Calculated properties

Q: What does r²SCAN give for PdCu2Ga3 (Pmc21, no. 26)?
A: The L* is 83, the redness (a*) is 1, the CIELAB b* is 0.00 and the C*ab is 1.

Task: estimate the HSE06 result for Ag2SnTe2 (C2/c, no. 15).
Answer: computed band gap Eg 0.59 eV

Task: estimate the HSE06 result for C24H22Cl2CoN6O2 (P-1, no. 2).
Answer: computed band gap Eg 3.77 eV

Q: What does r²SCAN give for CaNiGa2 (Cmcm, no. 63)?
A: The wavelength of the dip in reflectivity is 480 nm and the dip reflectivity R_dip is 43 %.